Q: What does r2SCAN+rVV10 shifted to the HSE06 gap give for Rb<sub>4</sub>ScPu<sub>3</sub>Se<sub>8</sub> in R-3m, no. 166?
A: The refractive index in the long-wavelength limit is 2.30, the ion-clamped dielectric constant is 5.27, the optical constant n at 589 nm is 2.63, the optical birefringence (λ → ∞) is 0.231, the 589 nm birefringence is 0.540 and the direct-transition absorption onset at α = 1 × 10⁴ cm⁻¹ is 2.13 eV.

Q: What does r2SCAN give for TiFeNiAl in F-43m, no. 216?
A: The Fe–Al nearest-neighbor distance is 2.53 Å, the Ti–Fe nearest-neighbor distance is 2.53 Å and the Ti–Ni nearest-neighbor distance is 2.53 Å.

Q: What does r2SCAN give for La<sub>3</sub>Rh<sub>4</sub>Bi<sub>2</sub>Sb<sub>2</sub> in P-3m1, no. 164?
A: The 450 nm reflectance is 47 %, the 550 nm reflectance is 49 %, the 633 nm reflectance is 48 % and the 650 nm reflectance is 51 %.

Task: estimate the r2SCAN result for Hf<sub>3</sub>Ga<sub>3</sub>Al in Cmcm, no. 63.
Answer: L* (CIELAB colour) 74, a* coordinate in CIELAB color space 2, b* (CIELAB color) 4 and CIELAB chroma C* 4

Task: estimate the r2SCAN result for IrPd<sub>5</sub> in P-6m2, no. 187.
Answer: ω<sub>p</sub> 5.83 eV, square root of the mean-square Fermi velocity 3.96 ×10⁵ m/s, resistivity–mean free path product (ρλ) 6.82 ×10⁻¹⁶ Ω m², minimum plasma frequency 4.57 eV, largest principal value of ω<sub>p</sub> 6.36 eV and product of bulk resistivity and mean free path (ρ<sub>0λ</sub>) along the optimal axis 5.58 ×10⁻¹⁶ Ω m²

Task: estimate the r2SCAN+U+rVV10 result for Mn<sub>2</sub>PtBr<sub>8</sub> in C2/m, no. 12.
Answer: magnetic moment per atom 0.00 μB/atom

Task: estimate the r2SCAN+rVV10 result for Rb3PaU3S8 in R-3m.
Answer: Pa–S nearest-neighbor distance 2.76 Å, U–S nearest-neighbor distance 2.82 Å and Rb–S nearest-neighbor distance 3.32 Å

Task: estimate the r2SCAN result for Hf<sub>3</sub>Zr<sub>2</sub>Al in Cmmm, no. 65.
Answer: Im ε<sub>inter</sub> at ħω = 0.5 eV 80, Im ε<sub>inter</sub> at ħω = 0.75 eV 64, Im ε<sub>inter</sub> at ħω = 1 eV 46, Im ε<sub>inter</sub> at ħω = 1.25 eV 40, Im ε<sub>inter</sub> at ħω = 1.5 eV 32 and Im ε<sub>inter</sub> at ħω = 2 eV 20